First-principles data

We ran r²SCAN+rVV10 on cubic YAuZn$_4$ (space group #216) and found that its DOS within ~0.2 eV of E$_F$ is 0.490 states/eV per atom.